First-principles data

We ran r²SCAN+rVV10//rev-vdW-DF2 on the reaction Si2Cl6* → 2 SiCl3* on Si-terminated hexagonal MoSi2(10-11) (remark: the same calculation in rev-vdW-DF2 missed its lab check; a lower path, on which other bonds change too, may exist; only an estimate, as no saddle converged) and found that its E_TS − E_IS, with the adsorbed reactant as initial state is 1.56 eV and its E_TS relative to the gas-phase reactant is 1.00 eV. We ran optB86b-vdW on r²SCAN geometries on Ag migration by the vacancy mechanism in WSi2 (space group I4/mmm) (on Si's site, paired with a vacancy of Si) (remark: not checked against measurements; activation energies built on it missed their lab check) and found that its migration energy in the (001) plane is 0.57 eV, its upper bound on the migration barrier for three-dimensional diffusion is 1.58 eV and its highest transition-state energy among the impurity hops, referenced to the ground-state impurity–vacancy complex is 0.40 eV. We ran ωB97M-V//ωB97X-D3(BJ) on the reaction W(C₆H₆)(CO)₂⁺(g) → W(CO)₂⁺(g) + C₆H₆(g) (remark: not checked against measurements; a ground state's spin is unsure) and found that its reaction energy for dissociation at 0 K is 4.03 eV. When a freestanding 1.2-nm-diameter nanowire oriented along the [110] direction of RhAl (space group Pm3̄m, No. 221) (36 atoms per unit cell, composition Al₁₈Rh₁₈) is calculated with PBEsol on rescaled r²SCAN geometries (remark: not checked against measurements), the energy per atom relative to the bulk crystal at 0 K is 0.724 eV atom⁻¹ and the excess energy normalized by the nominal surface area at 0 K is 2.64 J m-2. When the gas-phase reaction CH3CH(CH3)NC(CH3)NC(CH3)CH3 → CH3C(CH3)NC(CH3)NH + CH3CHCH2 is calculated with rev-vdW-DF2//PBE0-D3(BJ) (remark: not checked against measurements), the 298 K enthalpy of reaction is 81.2 kJ mol⁻¹. We ran ωB97M-V//r²SCAN+rVV10 with a CCSD(T) cluster correction on the reaction H* + H* → H2(g) (recombinative desorption) at the two atoms of one dimer (Ge-H and Ge-H) on H-covered Si(001)-2×1, with its top layer of Ge (2.36 nm² cell) (remark: r2SCAN+rVV10 missed its lab check on barriers) and found that its E_a is 2.55 eV and its reverse activation barrier measured from the adsorbed final state is 1.02 eV. We ran ωB97M-V//ωB97X-D3(BJ) on gaseous GeMe(tBu) (name: (tert-butyl)(methyl)germanium) (remark: not checked against measurements) and found that its adiabatic ionization potential is 7.39 eV. We ran ωB97X-D3(BJ) on gaseous Sb4⁺ (doublet, cation of: tetraantimony) and found that its partial charge per Sb atom (Hirshfeld) is 0.25 e and its Hirshfeld spin population ρ_spin of each Sb is 0.25. When the polar dissociation of an isolated CHBr₃ molecule to CBr₃⁺ and H⁻ by electron impact is calculated with PBE0-D3(BJ)//ωB97X-D3(BJ) (remark: not checked against measurements), the 0 K thermochemical threshold energy is 11.02 eV. When gaseous Mg(iPr)Cl (name: chloro(isopropyl)magnesium) is calculated with ωB97X-D3(BJ), the distance between the central Mg atom and a coordinating C atom is 2.088 Å, the distance between Mg and Cl is 2.193 Å and the C–Mg–Cl valence angle is 179 °. We ran DD-RSH-CAM on a N interstitial (Nᵢ) in corundum-type Ga₂O₃ (remark: a lower state may be missing; this method missed its lab check on levels) and found that its zero-phonon line (ZPL) for hole capture at q = +2 is 3.28 eV and its lattice relaxation energy for hole capture by the +2 charge state is 2.71 eV. When an O atom (bonded to 1 Ga and 3 Zn at 1.95 to 2.07 Å) in amorphous 3:1:2 indium-gallium-zinc oxide (defect-free quenched configuration #7) is calculated with HSE06 on r²SCAN geometries (remark: such values missed their lab check; a learned potential made the glass), the C_Q(¹⁷O) is -3.23 MHz. When O at the Σ11 (113) symmetric tilt boundary about [11̄0] in fcc Rh (interstitial dopant, areal concentration 8.35×10¹⁸ m⁻²) is calculated with r²SCAN, the shortest O–Rh interatomic distance is 1.92 Å, the Bader partial charge on the O solute is -0.91 e and the solute-induced expansion normal to the boundary (relative to the clean boundary) is 0.53 Å. When substitutional F on one Si site 3.0 Å below the Si-terminated NiSi₂(111) surface (F moves off-site on relaxation) is calculated with RPBE on rescaled rev-vdW-DF2 geometries (remark: the same calculation in rev-vdW-DF2 missed its lab check on pure metals), the ΔE for host + HF(g) → host with F replacing one Si + ½ H₂(g) + Si(s) is 1.68 eV and the E_seg (vs. equivalent site 4.6 Å deep, negative when this site is preferred) is -0.32 eV. When the dissociation of adsorbed CH₃C(N)NC(CH₂)CH₂O into adsorbed CH₃C(N)NC(CH₂)CH₂ and O on Cu(111) is calculated with RPBE//rev-vdW-DF2, the E_TS − E_IS, with the adsorbed reactant as initial state is 1.15 eV. When the aqueous cleavage of the Ti-N bond of Ti(NH2)3-NHTi(NH2)3 (a cluster model of a nitrogen-rich nitride of Ti) by H2O2 (keeping its O-O bond) (3 additional explicit water molecules, 1 M etchant, pathway in which the metal first binds the incoming group) is calculated with PBE0-D3(BJ)/SMD//B3LYP-D4 (remark: this method missed its lab check; another path, with a much lower barrier, may be taken instead; the metal has fewer neighbors than in many solids, so may react far more easily than its film; the metal may hold too few waters; ωB97M-V's barriers on metals are below measured ones; forms with a further bridge, which can be much lower, were left out), the Gibbs free energy barrier at 25 °C (largest rise from the reactants or any preceding minimum) is 42.1 kJ mol⁻¹ and the per-bond log10 TST rate (rate in s⁻¹) for 1 M etchant at T = 25 °C is 5.4. We ran one-shot HSE06 on r²SCAN+rVV10 orbitals and geometries on a free-standing (111) film of 8 cation layers cut from polar orthorhombic (Pca21) HfO2 (polar axis c, with 1 × (OH⁻ added on the positive face and H⁺ added on the negative face) per 45 Å² cell) (remark: not checked against measurements; sensitive to the arrangement of H; the k-mesh can miss a band edge) and found that its bulk-based EA of the positively polarized surface is 1.65 eV and its electron affinity from the bulk CBM at the negative polar surface is 0.94 eV. When an ordered monolayer of the amine C10H6F17N (R-NH2 → RNH2*, R = 1H,1H,2H,2H-perfluorodecyl) on Mo(110) (clean surface) (molecular coverage 2.38 nm⁻², 1 per periodic cell) is calculated with rev-vdW-DF2, the number of gauche defects in the tails is 0 per cell, the average number of molecule–surface bonds is 1 per molecule and the adsorbate–surface N–Mo bond length is 2.32 Å. We ran GGA-PBEsol on Heusler Pd2ScAl (space group Fm-3m) (r2SCAN structure) (remark: the lattice has imaginary phonons at 295 K in one or more functionals) and found that its ballistic-limit conductance per cross-sectional area, current crossing the (001) plane is 0.675 ×10¹⁵ S/m², its ballistic-limit conductance per cross-sectional area, current crossing the (110) plane is 0.781 ×10¹⁵ S/m² and its ballistic-limit conductance per cross-sectional area, current crossing the (111) plane is 0.851 ×10¹⁵ S/m². We ran PBEsol on r²SCAN+rVV10 geometries on rutile-type TiO₂ ((101) film strained 50% of the way to the lattice of WO2, space group P1, the ideal rutile cell's axes) (remark: not checked against measurements; its symmetry isn't settled) and found that its average Born effective charge of Ti along the a axis is 5.67 e, its ⟨Z*_bb⟩ of Ti is 5.90 e, its average dynamical effective charge of titanium in the c direction is 7.55 e, its average Born effective charge of O along the a axis is -2.84 e, its ⟨Z*_bb⟩ of O is -2.95 e and its average dynamical effective charge of oxygen in the c direction is -3.78 e. When an O atom (bonded to 3 In and 1 Zn; 2.89 Å from the defect) at interstitial H (charge +1; as a hydroxyl; nearest metals Zn at 2.3 Å, In at 2.5 Å, In at 2.6 Å, Ga at 2.8 Å and Zn at 3.0 Å) in amorphous InGaZnO₄ (a-InGaZnO₄) is calculated with LAK on r²SCAN geometries (remark: such values missed their lab check; a learned potential made the glass), the C_Q(¹⁷O) is -1.72 MHz. We ran ωB97X-D3(BJ) on gaseous Ga(C2H4)(C2H5)2 and found that its dipole moment μ is 0.23 D. When the reaction O-[C4H12NSi]* + MoF6 → O-MoF5* + [C4H12NSi]F at a full inhibitor layer of bis(dimethylamino)dimethylsilane (bound by SiMe2(NMe2)2 + H* → SiC4H12N* + C2H7N; 2.1 per nm²) on amorphous SiO2 with 4.1 OH per nm² (1.45 nm² cell) is calculated with rev-vdW-DF2//r²SCAN+rVV10 (remark: not checked against measurements; its electronic state is in doubt; one patch of a glass that a learned potential made; the slab has a lower form), the ΔE_rxn (separated reactants → separated products) is 0.08 eV. We ran HSE06 + transition-state theory with a kT/h prefactor on a Ge dangling bond (backed by three Ge) near the interface of SiO2 on Ge(001) (0.7 Å into the Ge from interface 1, total charge 0, reaction: Ge• + HF → Ge-F + H) (remark: one path at one site in one model; the released atom ends up bonded, not free; an end point may not be fully relaxed; not checked against measurements) and found that its log₁₀ of the forward reaction rate (s⁻¹) including zero-point energy at 125 °C is -8.1, its log₁₀ of the forward reaction rate (s⁻¹) including zero-point energy at 400 °C is 0.7, its zero-point-corrected log10 of the reverse reaction rate in s⁻¹ at 125 °C is -0.8 and its zero-point-corrected log10 of the reverse reaction rate in s⁻¹ at 400 °C is 5.1. We ran r²SCAN+rVV10//rev-vdW-DF2 on the elementary step MoO₂Br* → MoO₂* + Br* on β-Mo₂N(001) (Mo/N termination) (remark: the same calculation in rev-vdW-DF2 missed its lab check; the barrier may be too low, as DFT didn't follow the whole path) and found that its E_TS − E_IS, with the adsorbed reactant as initial state is 0.64 eV. We ran HSE06-D3//r²SCAN+rVV10 on SiH4 adsorbed on chlorinated rutile TiO2(110), with 2.6 terminal Cl and 2.6 bridging Cl per nm² (coverage 0.87 per nm², reacted: split into SiH2Cl (with Cl from the surface, on O) and H2 (unbound), 2 Si-H bonds opened and 1 H-H bond formed) (remark: not checked against measurements; depends on the slab's thickness; other products may be lower) and found that its reactive chemisorption energy, gas-phase reference (negative = exothermic) is -1.31 eV. When the gas-phase reaction InMe3(NH3) → InMe3 + NH3 is calculated with a collision-limit estimate on CCSD(T)//PBE0-D3(BJ) (remark: not checked against measurements), the log₁₀ of the upper-bound high-pressure-limit rate coefficient in s⁻¹ at 200 °C is 10.1, the log₁₀ of the upper-bound high-pressure-limit rate coefficient in s⁻¹ at 300 °C is 11.2 and the log₁₀ of the upper-bound high-pressure-limit rate coefficient in s⁻¹ at 400 °C is 12.0. We ran r²SCAN on an ordered alloy formed by replacing 1 out of every 32 Si atoms with Ge in Si (space group Fd3̄m, No. 227) (electrically neutral I4̄3m cell of Si₃₁Ge, tensile test along [111], fully relaxed apart from the imposed strain) (remark: not checked against measurements; earlier instabilities weren't tested) and found that its theoretical tensile strength, taken at the first true-stress peak is 21.1 GPa, its critical engineering strain ε_c at peak tensile stress is 17.5 % and its solute-induced relative change in the host's ideal strength in tension is -1.2 %. We ran r²SCAN+rVV10//rev-vdW-DF2 on the reaction TaI5* + AlCl2* → TaI4* + AlCl2I* on Al-terminated Al3Ta(110) (remark: this method puts whole depositions too far uphill) and found that its ΔE_rxn (species adsorbed separately) is -1.62 eV. We ran scalar-relativistic r²SCAN on an isolated system of one neutral carbon atom and one neutral silicon atom (lowest electronic state found, positive when Si carries the partial positive charge) and found that its dipole moment at R = 1.3 Å is 1.91 D, its dipole moment at R = 1.4 Å is 0.76 D and its dipole moment at R = 1.5 Å is 0.98 D. We ran LDA on CaHfO₃ with the perovskite structure ((110) layer biaxially strained by 0%, P1̄ space group) (remark: not checked against measurements) and found that its total-energy difference (strained minus stress-free cell) is 11.1 meV per formula unit and its mean in-plane stress σ_∥ (tension positive) is -0.4 GPa. We ran LAK + Boltzmann transport with a constant mean free path on LaNi₂Sn₂ (space group P4/nmm, No. 129) (r2SCAN-relaxed structure) (remark: not checked against measurements) and found that its transverse orbital magnetoresistance Δρ/ρ at Bλ = 100 T nm (averaged over three axes) is 2.2 %, its transverse orbital magnetoresistance Δρ/ρ at Bλ = 1000 T nm (averaged over three axes) is 51 %, its orbital magnetoresistance with field parallel to current (average of three axes, B times mean free path = 100 T nm) is 0.91 % and its orbital magnetoresistance with field parallel to current (average of three axes, B times mean free path = 1000 T nm) is 13 %.